PBE predicts that D019 Fe₃Sn (spin-restricted) has a unit cell dimension a of 5.333 Å, a c of 4.169 Å, a theoretical density of 9.258 g/cm^3 and an avg. NN distance rNN of 2.515 Å. Experiment gives Fe3Sn (Ni3Sn type (D0_19), P63/mmc) a = 5.458, c = 4.361 Å (X-ray diffraction).

PBE+D3(BJ) predicts that ordered HfS₀.₅Se₁.₅ (space group P3m1) ((0001) biaxial strain, ε = -1%) has a unit cell dimension a of 3.649 Å, a c of 12.05 Å, a theoretical density of 7.481 g/cm^3, an avg. NN distance rNN of 2.615 Å, a min. S–1NN distance of 2.533 Å and a longest S–X distance (X = first-shell neighbor) of 2.533 Å.

PBE gives PbNi3SnS2 (space group R-3m) (+1.2% biaxial strain in the (0001) plane) a unit cell dimension a of 5.591 Å, a c of 13.75 Å, a theoretical density of 7.576 g/cm^3, an avg. NN distance rNN of 2.366 Å, a min. Sn–1NN distance of 2.796 Å and a longest Sn–X distance (X = first-shell neighbor) of 2.796 Å.

PBE predicts that ScPb₂SbO₆ (space group Fm3̄m) has a unit cell dimension a of 8.189 Å, a theoretical density of 8.190 g/cm^3 and an avg. NN distance rNN of 2.190 Å. Experimentally, it has a = 8.105 Å (double perovskite).